DFT results

With r2SCAN+rVV10, we obtain for BaIn4Se7 (space group Pmn21) a ρ of 5.36 g/cm^3, a decomposition energy (negative if stable) of 34 meV/atom and an energy of cohesion of 3.62 eV per atom.